Computed values

monoclinic C₇H₅P (Pc, #7), [010] axis strained by +1%, remaining dimensions unchanged | rVV10 (remark: doubtful) | directionally averaged hole effective mass (harmonic mean): 2.477 mₑ
Sr4Sb2O (I4mm) | DFT-LDA (remark: doubtful) | directionally averaged hole effective mass (harmonic mean): 0.267 mₑ
orthorhombic HSScSe (Cmc2₁, #36), (010) plane strained biaxially by +2% | r2SCAN+rVV10 (remark: doubtful) | directionally averaged hole effective mass (harmonic mean): 0.542 mₑ
tetragonal AlBiO₆Pb₂ (I4/m, #87) | DFT (PBEsol) | directionally averaged hole effective mass (harmonic mean): 0.783 mₑ
monoclinic In₂O₇Si₂ (P2₁/m, #11) | EV93 (remark: doubtful) | directionally averaged hole effective mass (harmonic mean): 3.938 mₑ
monoclinic Hf₂O₈SiTi (P2/m, #10) | optB88-vdW | directionally averaged hole effective mass (harmonic mean): 1.858 mₑ
tetragonal BrCl₃Cs₂Ge (I4mm, #107), lattice fixed to that of Cs₂SnCl₃Br | DFT (PBEsol) | directionally averaged hole effective mass (harmonic mean): 0.359 mₑ
rhombohedral Hg₂Mg₅Se₇ (R3m, #160), lattice fixed to that of Cd₅Hg₂Se₇ | DFT (PBEsol) | directionally averaged hole effective mass (harmonic mean): 0.194 mₑ
AgNCO (Cm) | LDA+U | directionally averaged hole effective mass (harmonic mean): 1.620 mₑ
rocksalt BaO (Fm-3m, #225), applied [001]–[110] shear of +3% | sX-LDA (remark: doubtful) | directionally averaged hole effective mass (harmonic mean): 0.909 mₑ
NaFeAlH6 (P312) | TASK (remark: doubtful) | directionally averaged hole effective mass (harmonic mean): 6.994 mₑ
B2SbAs (Cm), +2% uniaxial strain along [100] | r2SCAN-L | directionally averaged hole effective mass (harmonic mean): 0.288 mₑ | strain energy: 4.538 meV/atom | tension-positive uniaxial stress: 4.630 GPa